formula & space group & system & functional & remark & result \\
\hline
tetragonal Sn2CdBi2 & I4/mmm, tetragonal & - & DFT-PBEsol & - & ΔH_f 0.14 eV/atom \\
trigonal Ta2HfSiC4 & P3m1, trigonal & fixed Ta2TiSiC4 cell & DFT (r2SCAN) & - & elastic tensor component C33 257.4 GPa; elastic tensor component C44 45.96 GPa; Poisson's ratio (Hill) 0.391; longitudinal wave speed c_L in a polycrystal 5.585 km/s; polycrystalline transverse sound velocity 2.364 km/s; Debye temperature from elastic constants 339.4 K \\
cubic CrIr3 & Pm-3m, cubic & shear strain of +1.5% between the [110] and [001] directions & DFT (r2SCAN) & - & net magnetization 0.33 μ_B/atom \\
BeMg2SeTe2 & Imm2 & +2.4% biaxial strain in the (010) plane & hybrid DFT (HSE06) & - & calculated direct band gap 2.711 eV; optical transition energy (median) 6.184 eV; energy relative to the unstrained structure 7.867 meV/atom; avg. in-plane stress (+ = tension) 1.914 GPa \\
tetragonal FeNi5 & P4/mmm, tetragonal & - & PET-OMat-S (machine-learned potential) & without LO-TO splitting & highest phonon wavenumber at q = 0 (without LO–TO splitting) 287 1/cm \\
orthorhombic LaPtAlGe & Cmcm, orthorhombic & - & DFT (r2SCAN) & - & calculated E_g 0.00 eV \\
Hf2Fe2Ir4CoNi3Ga4 & Fmm2 & - & DFT-PBEsol & - & net magnetization 0.36 μ_B/atom \\
monoclinic Hf2TiSe6 & C2/m, monoclinic & [010] axis strained uniaxially by -0.5% & r²SCAN+D3(BJ) & - & energy relative to the unstrained structure 0.267 meV/atom; axial stress under uniaxial loading (tensile positive) -0.598 GPa \\